Formula	Functional	Result
gas-phase reaction Al(C2H5)2(CH3O) → AlH(C2H5)2 + HCHO	PBE0-D3(BJ)	imaginary frequency of the transition state (magnitude) 316 cm-1; C–H distance in the transition state, breaking bond 2.344 Å; Al–O distance in the transition state, breaking bond 2.047 Å; Al–H distance in the transition state, forming bond 1.643 Å
the gas-phase reaction AsH2(tBu) + H2O → AsH2(OH) + isobutane	PBE0-D3(BJ)	imaginary frequency of the transition state (absolute value) 1041 cm-1; d(O-H) of the breaking bond in the transition state 1.101 Å; d(As-C) of the breaking bond in the transition state 2.581 Å; d(C-H) of the forming bond in the transition state 1.573 Å; d(As-O) of the forming bond in the transition state 2.103 Å
the gas-phase reaction Y(iBu)3 → YH(iBu)2 + Me2C=CH2	PBE0-D3(BJ)	imaginary frequency of the transition state (absolute value) 424 cm-1; d(C-H) of the breaking bond in the transition state 1.967 Å; d(Y-C) of the breaking bond in the transition state 2.522 Å; d(Y-H) of the forming bond in the transition state 2.026 Å
gas-phase reaction SbH2Br → SbH + HBr	PBE0-D3(BJ)	imaginary frequency of the transition state (absolute value) 280 cm-1; d(Sb-H) of the breaking bond in the transition state 2.048 Å; d(Sb-Br) of the breaking bond in the transition state 3.151 Å; d(Br-H) of the forming bond in the transition state 1.571 Å
gas-phase reaction TiCp2Cl2 + SiH4 → TiCp2HCl + SiH3Cl	PBE0-D3(BJ)	imaginary frequency of the transition state (absolute value) 126 cm-1; d(Si-H) of the breaking bond in the transition state 1.556 Å; d(Ti-Cl) of the breaking bond in the transition state 3.259 Å; d(Ti-H) of the forming bond in the transition state 1.823 Å; d(Cl-Si) of the forming bond in the transition state 2.491 Å
gas-phase reaction Sb(OtBu)3 + NH3 → Sb(NH2)(OtBu)2 + tBuOH	PBE0-D3(BJ)	imaginary frequency of the transition state (absolute value) 894 cm-1; d(N-H) of the breaking bond in the transition state 1.201 Å; d(Sb-O) of the breaking bond in the transition state 2.329 Å; d(O-H) of the forming bond in the transition state 1.286 Å; d(Sb-N) of the forming bond in the transition state 2.145 Å
gas-phase reaction Zr(OMe)4 + HF → ZrF(OMe)3 + MeOH	PBE0-D3(BJ)	imaginary frequency of the transition state (absolute value) 181 cm-1; d(F-H) of the breaking bond in the transition state 1.071 Å; d(Zr-O) of the breaking bond in the transition state 2.092 Å; d(O-H) of the forming bond in the transition state 1.282 Å; d(Zr-F) of the forming bond in the transition state 2.357 Å
the gas-phase reaction Se(NHMe)2 → SeH(NHMe) + HN=CH2	PBE0-D3(BJ)	imaginary frequency of the transition state (absolute value) 681 cm-1; d(C-H) of the breaking bond in the transition state 1.352 Å; d(Se-N) of the breaking bond in the transition state 2.442 Å; d(Se-H) of the forming bond in the transition state 1.764 Å